DFT results

With LAK, we obtain for NaBGeO$_{4}$ in I-4 (remark: doubtful) a hole effective mass (harmonic mean over directions) of 2.592 mₑ.

Calculations on a (001)-oriented SnNi$_{8}$As$_{2}$ surface in P-1 (6.0 Å thick film) with HSE12s (remark: doubtful: it includes the strain energy of another functional's geometry) yield a surface energy γ of 1.61 J/m^2.

Calculations on a (110)-oriented ZnAuPdMg surface in F-43m (8.8 Å thick film) with LDA yield a density of states N(E) averaged over approximately E$_{F}$ ± 0.2 eV of 0.370 states/eV per atom.

Calculations on a (001) film of RaCrS2 (about 9 Å thick (on the ordered crystal's own axes), with O for the outermost S) with HSE06 yield a computed E$_{g}$ of 0.00 eV.

With PBEsol, we obtain for ordered Sn$_{0.2}$Si$_{0.8}$ in Imma (remark: doubtful: it relaxed to a cell whose proportions differ from the given one's by over 8%) a computed E$_{gap}$ (HOMO-LUMO) of 0.000 eV.

Calculations on PbInTlCaBr$_{6}$ in R3 with r²SCAN yield a hole effective mass (harmonic mean over directions) of 4.296 mₑ, an arithmetic mean of the Voigt and Reuss shear moduli of 5.58 GPa, a polycrystalline Young's modulus (Hill) of 15.35 GPa, a C$_{11}$ of 31.86 GPa, a C$_{12}$ of 22.50 GPa and a C$_{13}$ of 16.53 GPa.

With WC, we obtain for the (100) surface of BaMnFeAs2 in I-4m2 (7.9 Å film) a work function φ of 3.37 eV.

Calculations on a film with its surfaces parallel to the (100) planes of KGeF$_{3}$ (approximately 14 Å thick, indexed in the ordered unit cell, with Cs on the outermost K sites) with HISS yield a CBM depth below vacuum of 0.59 eV.

With optB88-vdW, we obtain for AgPd$_{5}$ in P4/mmm a density of states N(E) averaged over approximately E$_{F}$ ± 0.2 eV of 1.694 states/eV per atom.

With MACE-MPA-0 (machine-learned potential), we obtain for a (100)-oriented Al$_{3}$Ga$_{2}$O$_{8}$ surface in C2/m (13.5 Å thick film) a surface energy γ of 0.80 J/m^2.

With HISS, we obtain for a (001)-oriented cadmium diarsenide surface in P4$_{1}$2$_{1}$2 (15.4 Å thick film) a computed E$_{g}$ of 2.01 eV. Experiment gives bulk CdAs2 (tetragonal, I4122) a band gap of 1.0 eV.

With vdW-DF-cx, we obtain for the (11-20) surface of Pt2Al3 in P-3m1 (8.4 Å film) (remark: doubtful: it includes the strain energy of another functional's geometry) a surface energy γ of 1.80 J/m^2.

With LDA, we obtain for a neutral Y vacancy (next to 3 Si and 3 Te) in Y6Si2SbTe3 in P-1 (36-atom cell, from the pure elements) (remark: doubtful: it includes the strain energy of another functional's geometry) a defect formation enthalpy ΔH$_{f}$ of 4.67 eV.

With r²SCAN, we obtain for the (11-20) surface of Hf2ZrC2N in P3m1 (8.1 Å film) a work function φ of 3.24 eV.

With HSE06, we obtain for Sc substituting for Ti in TiGaF5 in C2/c (1 in 4) (remark: doubtful: it includes the strain energy of another functional's geometry) a substitution energy of -1.36 eV.

Calculations on lead at the silicon position (site 1 of 2) in diplatinum silicide in P31m (1 out of 9) with PET-OMat-S (machine-learned potential) yield a substitution energy of 3.20 eV.

Calculations on Pt$_{4}$Ni$_{5}$ in I4/mmm with PBEsol yield a ΔE$_{f}$ of -0.06 eV atom⁻¹.

With MACE-MPA-0 (machine-learned potential), we obtain for CoNiCu2 in P-6m2 a bulk modulus B of 156 GPa.

With HSE06, we obtain for scandium at the zirconium position (site 1 of 2) in GaCuZr in P-6m2 (1 out of 12) a density of states N(E) averaged over approximately E$_{F}$ ± 0.4 eV of 0.327 states/eV per atom.

With PBEsol, we obtain for Mo$_{2}$TaBC in Pmc2$_{1}$ (remark: doubtful: the cell and its end members may not have kept one structure) an alloy formation enthalpy from the P4/mbm parent compounds TaMo$_{2}$B$_{2}$ and TaMo$_{2}$C$_{2}$ of 49.71 meV/atom.

With rev-vdW-DF2, we obtain for ruthenium at the indium position in chalcopyrite silver indium disulfide (1 out of 8) a computed width of the largest electronic gap close to E$_{F}$ of 0.253 eV and a computed E$_{gap}$ (HOMO-LUMO) of 0.000 eV. In experiments on undoped AgInS2 (chalcopyrite, I-42d), the band gap is 1.9 eV (direct, at unspecified low temperature, electroreflectance).

With r²SCAN, we obtain for the neutral palladium vacancy in AlPd$_{4}$Mg$_{3}$ in I4/mmm (32-atom simulation cell) a density of states N(E) averaged over approximately E$_{F}$ ± 0.4 eV of 0.368 states/eV per atom.

With r2SCAN+SOC, we obtain for the (100) surface of SrMgAg in P4/nmm (6.8 Å film) a work function φ of 2.97 eV.

With PBEsol, we obtain for Ag substituting for Zn (site 2 of 5) in Ca2NiZn7 in C222 (1 in 21) (remark: doubtful) a density of states N(E) averaged over approximately E$_{F}$ ± 0.4 eV of 0.462 states/eV per atom.